DFT results

compound & symmetry & case & functional & remark & result \\
\hline
AuCd & No. 221 & constrained to the AuZn lattice & SCAN & doubtful & average electron speed at the Fermi level 16.51 10⁵ m/s \\
TaNbN2 & No. 123 & - & r2SCAN & - & average electron speed at the Fermi level 8.454 10⁵ m/s \\
CsCl-type ruthenium aluminide & - & - & PBE & doubtful & average electron speed at the Fermi level 5.509 10⁵ m/s \\
LiGa2 & No. 191 & - & PBE & doubtful & average electron speed at the Fermi level 9.038 10⁵ m/s \\
MgGePBi & No. 160 & external pressure of 8 GPa & PBE & - & average electron speed at the Fermi level 9.259 10⁵ m/s \\
copper gallium oxide & No. 107 & external pressure of 16 GPa & PBE+D3(BJ) & - & average electron speed at the Fermi level 6.313 10⁵ m/s \\
L12 PtCu3 & - & - & SCAN & doubtful & average electron speed at the Fermi level 5.949 10⁵ m/s \\
NiAg3 & No. 221 & - & PBE & - & average electron speed at the Fermi level 4.548 10⁵ m/s \\
copper(II) sulfide & No. 131 & external pressure of 20 GPa & PBE+D3(BJ) & - & average electron speed at the Fermi level 6.680 10⁵ m/s \\
IrPt2 & No. 71 & - & PBE & - & average electron speed at the Fermi level 3.561 10⁵ m/s \\
L12 TiPd3 & Pm-3m & - & PBE & - & average electron speed at the Fermi level 2.445 10⁵ m/s; direction-averaged ω_p 2.559 eV; ρ × λ (directional average) 31.88 10⁻¹⁶ Ω m² \\
L21 FeCo2In & - & external pressure of 9 GPa & LDA & - & average electron speed at the Fermi level 5.782 10⁵ m/s; maximum local spin moment 2.854 Bohr magnetons \\
Eu2STe & No. 123 & - & PW91 & - & average electron speed at the Fermi level 1.322 10⁵ m/s; maximum local spin moment 6.811 Bohr magnetons \\
Pt3Ag & Cmmm & - & PBE+SOC & doubtful & average electron speed at the Fermi level 4.112 10⁵ m/s \\
CuGaS2 & P3m1 & -2% biaxial strain in the (10-10) plane & LDA & - & average electron speed at the Fermi level 2.328 10⁵ m/s \\
GaAlNSb & P3m1 & - & LAK & doubtful & average electron speed at the Fermi level 8.636 10⁵ m/s \\